Relaxed structures from a DFT study of HCHO adsorbed on Ru(0001) precovered with 1.9 (Cp) per nm²

They can include metastable forms and reference structures, such as a clean host or a free molecule. Learned potentials proposed many of the starting structures, and made any amorphous part.

A slab (C16H17ORu100), relaxed in rev-vdW-DF2 with the first 50 atoms held:
134
Lattice="13.5531 0 0 -6.7765 11.7373 0 0 0 22.5" pbc="T T F"
Ru 0 1.565 6
Ru 2.711 1.565 6
Ru 5.421 1.565 6
Ru 8.132 1.565 6
Ru 10.842 1.565 6
Ru -1.355 3.912 6
Ru 1.355 3.912 6
Ru 4.066 3.912 6
Ru 6.777 3.912 6
Ru 9.487 3.912 6
Ru -2.711 6.26 6
Ru 0 6.26 6
Ru 2.711 6.26 6
Ru 5.421 6.26 6
Ru 8.132 6.26 6
Ru -4.066 8.607 6
Ru -1.355 8.607 6
Ru 1.355 8.607 6
Ru 4.066 8.607 6
Ru 6.776 8.607 6
Ru -5.421 10.955 6
Ru -2.711 10.955 6
Ru 0 10.955 6
Ru 2.711 10.955 6
Ru 5.421 10.955 6
Ru 1.355 0.782 8.138
Ru 4.066 0.782 8.138
Ru 6.777 0.782 8.138
Ru 9.487 0.782 8.138
Ru 12.198 0.782 8.138
Ru 0 3.13 8.138
Ru 2.711 3.13 8.138
Ru 5.421 3.13 8.138
Ru 8.132 3.13 8.138
Ru 10.843 3.13 8.138
Ru -1.355 5.477 8.138
Ru 1.355 5.477 8.138
Ru 4.066 5.477 8.138
Ru 6.777 5.477 8.138
Ru 9.487 5.477 8.138
Ru -2.711 7.825 8.138
Ru 0 7.825 8.138
Ru 2.711 7.825 8.138
Ru 5.421 7.825 8.138
Ru 8.132 7.825 8.138
Ru -4.066 10.172 8.138
Ru -1.355 10.172 8.138
Ru 1.355 10.172 8.138
Ru 4.066 10.172 8.138
Ru 6.777 10.172 8.138
Ru -2.708 6.255 10.241
Ru -0.002 1.56 10.27
Ru 2.702 1.57 10.259
Ru 5.43 1.57 10.273
Ru 8.138 1.569 10.252
Ru 10.844 1.563 10.286
Ru -1.357 3.909 10.282
Ru 1.36 3.907 10.282
Ru 4.07 3.913 10.274
Ru 6.782 3.917 10.285
Ru 9.483 3.909 10.275
Ru 0.006 6.263 10.275
Ru 2.715 6.258 10.253
Ru 5.414 6.267 10.27
Ru 8.132 6.262 10.255
Ru -4.072 8.602 10.286
Ru -1.359 8.608 10.285
Ru 1.365 8.605 10.258
Ru 4.059 8.6 10.273
Ru 6.773 8.609 10.287
Ru -5.427 10.954 10.265
Ru -2.719 10.958 10.284
Ru -0.005 10.967 10.272
Ru 2.707 10.96 10.272
Ru 5.424 10.957 10.278
Ru 4.061 0.778 12.339
Ru 12.179 0.779 12.338
Ru -0.044 3.142 12.321
Ru 10.881 3.128 12.329
Ru 5.425 3.185 12.329
Ru -1.333 5.447 12.321
Ru 1.361 5.46 12.317
Ru 4.097 5.498 12.327
Ru 6.74 5.479 12.325
Ru 9.487 5.465 12.35
Ru 0.006 7.812 12.335
Ru 5.405 7.824 12.328
Ru -4.078 10.165 12.313
Ru -1.369 10.191 12.314
Ru 4.106 10.185 12.317
Ru 6.737 10.185 12.329
Ru 1.35 0.779 12.441
Ru 6.768 0.783 12.396
Ru 9.535 0.778 12.369
Ru 2.697 3.148 12.364
Ru 8.128 3.151 12.369
Ru -2.72 7.831 12.38
Ru 2.721 7.816 12.435
Ru 8.101 7.842 12.432
Ru 1.368 10.156 12.366
C 8.112 1.578 14.038
H 8.167 2.697 14.335
O 7.006 0.945 14.436
H 9.105 1.107 14.374
C 3.819 2.183 14.423
C -3.008 6.603 14.428
C 0.392 9.396 14.432
C 2.27 0.426 14.538
C 3.71 0.739 14.476
C 2.494 2.774 14.492
C 9.282 5.873 14.464
C 8.217 6.887 14.512
C 1.719 7.464 14.522
C 0.328 7.936 14.461
C -3.264 8.028 14.489
C 8.816 8.193 14.529
C 2.599 8.597 14.549
C 1.768 9.818 14.503
C 1.534 1.657 14.55
H 4.736 2.714 14.707
H -2.072 6.136 14.746
H -0.434 10.049 14.735
H 1.99 6.478 14.903
H 7.221 6.675 14.903
H 4.476 0.128 14.958
H 0.532 1.762 14.968
H 2.308 3.725 14.996
H 9.195 4.924 14.998
H -0.463 7.414 15.002
H 3.597 8.581 14.987
H -2.592 8.723 14.998
H -5.224 9.057 14.982
H 2.074 10.751 14.973
H -4.892 11.235 14.959

A slab (C16H17ORu100), relaxed in rev-vdW-DF2 with the first 50 atoms held:
134
Lattice="13.5531 0 0 -6.7765 11.7373 0 0 0 22.5" pbc="T T F"
Ru 0 1.565 6
Ru 2.711 1.565 6
Ru 5.421 1.565 6
Ru 8.132 1.565 6
Ru 10.842 1.565 6
Ru -1.355 3.912 6
Ru 1.355 3.912 6
Ru 4.066 3.912 6
Ru 6.777 3.912 6
Ru 9.487 3.912 6
Ru -2.711 6.26 6
Ru 0 6.26 6
Ru 2.711 6.26 6
Ru 5.421 6.26 6
Ru 8.132 6.26 6
Ru -4.066 8.607 6
Ru -1.355 8.607 6
Ru 1.355 8.607 6
Ru 4.066 8.607 6
Ru 6.776 8.607 6
Ru -5.421 10.955 6
Ru -2.711 10.955 6
Ru 0 10.955 6
Ru 2.711 10.955 6
Ru 5.421 10.955 6
Ru 1.355 0.782 8.138
Ru 4.066 0.782 8.138
Ru 6.777 0.782 8.138
Ru 9.487 0.782 8.138
Ru 12.198 0.782 8.138
Ru 0 3.13 8.138
Ru 2.711 3.13 8.138
Ru 5.421 3.13 8.138
Ru 8.132 3.13 8.138
Ru 10.843 3.13 8.138
Ru -1.355 5.477 8.138
Ru 1.355 5.477 8.138
Ru 4.066 5.477 8.138
Ru 6.777 5.477 8.138
Ru 9.487 5.477 8.138
Ru -2.711 7.825 8.138
Ru 0 7.825 8.138
Ru 2.711 7.825 8.138
Ru 5.421 7.825 8.138
Ru 8.132 7.825 8.138
Ru -4.066 10.172 8.138
Ru -1.355 10.172 8.138
Ru 1.355 10.172 8.138
Ru 4.066 10.172 8.138
Ru 6.777 10.172 8.138
Ru 2.705 6.267 10.25
Ru 0.006 10.952 10.241
Ru -0.005 1.556 10.275
Ru 2.709 1.56 10.285
Ru 5.416 1.563 10.28
Ru 8.129 1.571 10.279
Ru 10.849 1.569 10.262
Ru -1.363 3.915 10.28
Ru 1.352 3.914 10.27
Ru 4.066 3.916 10.271
Ru 6.775 3.915 10.28
Ru 9.474 3.92 10.257
Ru -2.722 6.251 10.279
Ru 0.005 6.255 10.271
Ru 5.427 6.264 10.26
Ru 8.129 6.259 10.273
Ru -4.068 8.613 10.284
Ru -1.349 8.608 10.278
Ru 1.348 8.608 10.288
Ru 4.066 8.612 10.279
Ru 6.768 8.602 10.275
Ru -5.43 10.959 10.269
Ru -2.712 10.954 10.263
Ru 2.713 10.965 10.283
Ru 5.423 10.956 10.256
Ru 1.346 0.783 12.331
Ru 9.498 0.779 12.347
Ru 0.038 3.103 12.313
Ru 2.682 3.13 12.323
Ru 5.43 3.125 12.314
Ru 8.13 3.168 12.322
Ru 9.486 5.497 12.334
Ru -2.759 7.83 12.313
Ru 8.167 7.836 12.323
Ru 2.692 7.863 12.326
Ru 1.375 10.133 12.331
Ru -4.106 10.173 12.327
Ru 4.066 10.161 12.321
Ru 6.8 10.182 12.324
Ru 4.044 0.79 12.435
Ru 6.769 0.786 12.36
Ru 12.211 0.772 12.44
Ru 10.848 3.156 12.383
Ru 1.368 5.446 12.38
Ru -1.372 5.525 12.361
Ru 4.049 5.466 12.357
Ru 6.785 5.475 12.441
Ru -0.016 7.784 12.377
Ru 5.436 7.841 12.365
Ru -1.361 10.168 12.358
O -0.574 6.558 14.066
C 0.578 5.781 14.332
C 9.864 2.282 14.449
C 4.314 6.828 14.443
C -0.336 11.124 14.43
C 11.318 0.441 14.533
C 6.308 0.834 14.48
C 9.893 0.824 14.473
C 4.857 1.118 14.53
C 12.117 1.633 14.549
C 11.213 2.8 14.509
C 5.894 5.099 14.545
C 4.448 5.388 14.494
C 5.629 7.445 14.493
C -1.649 10.507 14.482
C -2.629 11.607 14.531
C 6.608 6.344 14.551
H 3.399 7.359 14.727
H 0.573 10.59 14.73
H 8.992 2.87 14.753
H 0.301 4.855 14.87
H 1.316 6.361 14.918
H 4.874 11.223 14.938
H -3.635 11.48 14.931
H 9.135 0.246 15.006
H 7.033 1.458 15.008
H -0.431 1.682 14.969
H 4.449 2.037 14.953
H -2.094 3.752 14.981
H 6.295 4.173 14.959
H 3.701 4.747 14.965
H 7.61 6.47 14.96
H 5.803 8.397 14.998
H -1.82 9.545 14.968

A slab (C16H17ORu100), relaxed in rev-vdW-DF2 with the first 50 atoms held:
134
Lattice="13.5531 0 0 -6.7765 11.7373 0 0 0 22.5" pbc="T T F"
Ru 0 1.565 6
Ru 2.711 1.565 6
Ru 5.421 1.565 6
Ru 8.132 1.565 6
Ru 10.842 1.565 6
Ru -1.355 3.912 6
Ru 1.355 3.912 6
Ru 4.066 3.912 6
Ru 6.777 3.912 6
Ru 9.487 3.912 6
Ru -2.711 6.26 6
Ru 0 6.26 6
Ru 2.711 6.26 6
Ru 5.421 6.26 6
Ru 8.132 6.26 6
Ru -4.066 8.607 6
Ru -1.355 8.607 6
Ru 1.355 8.607 6
Ru 4.066 8.607 6
Ru 6.776 8.607 6
Ru -5.421 10.955 6
Ru -2.711 10.955 6
Ru 0 10.955 6
Ru 2.711 10.955 6
Ru 5.421 10.955 6
Ru 1.355 0.782 8.138
Ru 4.066 0.782 8.138
Ru 6.777 0.782 8.138
Ru 9.487 0.782 8.138
Ru 12.198 0.782 8.138
Ru 0 3.13 8.138
Ru 2.711 3.13 8.138
Ru 5.421 3.13 8.138
Ru 8.132 3.13 8.138
Ru 10.843 3.13 8.138
Ru -1.355 5.477 8.138
Ru 1.355 5.477 8.138
Ru 4.066 5.477 8.138
Ru 6.777 5.477 8.138
Ru 9.487 5.477 8.138
Ru -2.711 7.825 8.138
Ru 0 7.825 8.138
Ru 2.711 7.825 8.138
Ru 5.421 7.825 8.138
Ru 8.132 7.825 8.138
Ru -4.066 10.172 8.138
Ru -1.355 10.172 8.138
Ru 1.355 10.172 8.138
Ru 4.066 10.172 8.138
Ru 6.777 10.172 8.138
Ru -0.005 1.57 10.241
Ru 2.709 1.561 10.284
Ru 5.43 1.554 10.271
Ru 8.137 1.567 10.252
Ru 10.84 1.563 10.276
Ru -1.359 3.912 10.282
Ru 1.358 3.915 10.274
Ru 4.069 3.922 10.257
Ru 6.779 3.906 10.272
Ru 9.486 3.913 10.286
Ru -2.716 6.258 10.268
Ru -0.004 6.266 10.28
Ru 2.709 6.265 10.253
Ru 5.412 6.258 10.273
Ru 8.137 6.261 10.278
Ru -4.069 8.601 10.268
Ru -1.357 8.6 10.261
Ru 1.358 8.61 10.273
Ru 4.069 8.601 10.272
Ru 6.775 8.603 10.287
Ru -2.71 10.947 10.284
Ru -5.428 10.952 10.283
Ru 0.008 10.96 10.274
Ru 2.718 10.957 10.284
Ru 5.422 10.954 10.257
Ru 4.076 0.761 12.315
Ru 2.704 3.138 12.333
Ru -0.017 3.161 12.322
Ru 10.863 3.157 12.329
Ru -1.365 5.433 12.321
Ru 1.342 5.487 12.315
Ru 6.811 5.501 12.317
Ru 9.473 5.457 12.338
Ru 2.747 7.838 12.327
Ru 5.411 7.808 12.329
Ru 8.126 7.784 12.328
Ru 1.404 10.147 12.327
Ru 4.047 10.143 12.325
Ru -4.077 10.165 12.311
Ru 1.355 0.769 12.372
Ru 6.774 0.772 12.398
Ru 9.506 0.767 12.367
Ru 12.19 0.781 12.358
Ru 5.412 3.147 12.365
Ru 8.152 3.167 12.367
Ru 4.063 5.49 12.434
Ru -2.716 7.816 12.439
Ru 0.012 7.805 12.353
Ru 6.781 10.132 12.432
Ru -1.363 10.168 12.352
C 8.131 1.538 14.041
H 9.129 1.023 14.329
O 7.032 0.892 14.439
C 0.122 1.125 14.428
H 8.221 2.629 14.383
C 4.271 2.679 14.432
C -0.304 9.315 14.429
C 1.255 0.22 14.481
C 12.434 0.361 14.471
C 2.971 3.348 14.459
C 5.32 3.665 14.504
C 3.252 4.79 14.521
C -1.791 7.502 14.54
C -0.365 7.862 14.481
C -2.569 8.707 14.546
C -1.644 9.858 14.492
C -6.079 10.585 14.525
C 6.041 10.679 14.52
C 4.672 4.992 14.55
H 4.43 1.638 14.734
H 0.162 2.17 14.747
H 0.579 9.898 14.714
H 2.529 5.515 14.898
H -2.143 6.549 14.937
H 5.383 9.905 14.919
H 2.185 0.479 14.993
H 11.556 0.738 15
H 2.122 2.921 14.995
H 6.283 3.467 14.972
H 5.153 5.866 14.989
H 0.401 7.272 14.989
H -3.565 8.768 14.984
H -5.545 9.744 14.968
H -1.853 10.815 14.971

A slab (C16H17ORu100), relaxed in rev-vdW-DF2 with the first 50 atoms held:
134
Lattice="13.5531 0 0 -6.7765 11.7373 0 0 0 22.5" pbc="T T F"
Ru 0 1.565 6
Ru 2.711 1.565 6
Ru 5.421 1.565 6
Ru 8.132 1.565 6
Ru 10.842 1.565 6
Ru -1.355 3.912 6
Ru 1.355 3.912 6
Ru 4.066 3.912 6
Ru 6.777 3.912 6
Ru 9.487 3.912 6
Ru -2.711 6.26 6
Ru 0 6.26 6
Ru 2.711 6.26 6
Ru 5.421 6.26 6
Ru 8.132 6.26 6
Ru -4.066 8.607 6
Ru -1.355 8.607 6
Ru 1.355 8.607 6
Ru 4.066 8.607 6
Ru 6.776 8.607 6
Ru -5.421 10.955 6
Ru -2.711 10.955 6
Ru 0 10.955 6
Ru 2.711 10.955 6
Ru 5.421 10.955 6
Ru 1.355 0.782 8.138
Ru 4.066 0.782 8.138
Ru 6.777 0.782 8.138
Ru 9.487 0.782 8.138
Ru 12.198 0.782 8.138
Ru 0 3.13 8.138
Ru 2.711 3.13 8.138
Ru 5.421 3.13 8.138
Ru 8.132 3.13 8.138
Ru 10.843 3.13 8.138
Ru -1.355 5.477 8.138
Ru 1.355 5.477 8.138
Ru 4.066 5.477 8.138
Ru 6.777 5.477 8.138
Ru 9.487 5.477 8.138
Ru -2.711 7.825 8.138
Ru 0 7.825 8.138
Ru 2.711 7.825 8.138
Ru 5.421 7.825 8.138
Ru 8.132 7.825 8.138
Ru -4.066 10.172 8.138
Ru -1.355 10.172 8.138
Ru 1.355 10.172 8.138
Ru 4.066 10.172 8.138
Ru 6.777 10.172 8.138
Ru -1.35 8.607 10.239
Ru 0.007 1.569 10.282
Ru 2.707 1.565 10.266
Ru 5.416 1.576 10.292
Ru 8.123 1.574 10.256
Ru 10.839 1.565 10.262
Ru -1.363 3.906 10.27
Ru 1.348 3.904 10.269
Ru 4.069 3.916 10.263
Ru 6.777 3.918 10.27
Ru 9.481 3.912 10.264
Ru -2.708 6.259 10.28
Ru -0.008 6.266 10.287
Ru 2.722 6.259 10.287
Ru 5.427 6.263 10.267
Ru 8.132 6.268 10.288
Ru -4.062 8.607 10.267
Ru 1.362 8.616 10.28
Ru 4.075 8.61 10.255
Ru 6.772 8.614 10.271
Ru 5.42 10.947 10.275
Ru -5.42 10.957 10.29
Ru -2.715 10.952 10.281
Ru -0.004 10.961 10.278
Ru 2.718 10.955 10.259
Ru 1.318 0.801 12.33
Ru 4.063 0.776 12.314
Ru 6.765 0.814 12.324
Ru 12.236 0.764 12.313
Ru 8.149 3.145 12.333
Ru 1.36 5.515 12.302
Ru 6.826 5.492 12.334
Ru 9.447 5.469 12.322
Ru 0.031 7.805 12.325
Ru 2.716 7.818 12.314
Ru 5.453 7.843 12.327
Ru 8.1 7.821 12.329
Ru 6.771 10.179 12.333
Ru 9.497 0.804 12.362
Ru -0.018 3.148 12.371
Ru 2.712 3.121 12.417
Ru 5.424 3.123 12.397
Ru 10.812 3.131 12.38
Ru -1.318 5.444 12.366
Ru 4.071 5.499 12.355
Ru -2.708 7.804 12.369
Ru -4.09 10.179 12.432
Ru -1.365 10.172 12.358
Ru 1.363 10.167 12.354
Ru 4.08 10.165 12.441
O -0.769 4.245 14.067
C -1.994 3.584 14.33
C -1.736 8.718 14.436
C 1.634 11.544 14.428
C 9.726 0.419 14.483
C 3.388 2.846 14.549
C 4.859 3.002 14.526
C 2.798 4.153 14.508
C 5.131 4.421 14.475
C 3.874 5.156 14.478
C -3.061 8.134 14.49
C -4.019 9.255 14.527
C 3.209 9.81 14.544
C 1.763 10.1 14.485
C -1.836 10.172 14.475
C -3.281 10.486 14.524
C 3.925 11.052 14.543
H 7.5 0.343 14.719
H -0.842 8.167 14.746
H 6.08 4.864 14.788
H 11.741 2.643 14.882
H 10.875 4.246 14.893
H 1.784 4.371 14.855
H -5.027 9.153 14.931
H 9.894 1.374 14.983
H 2.888 1.981 14.986
H 5.529 2.299 15.023
H 3.775 6.122 14.978
H -3.262 7.179 14.978
H 3.606 8.883 14.959
H 1.031 9.465 14.986
H -1.106 10.775 15.02
H 4.927 11.174 14.957
H -3.666 11.412 14.954
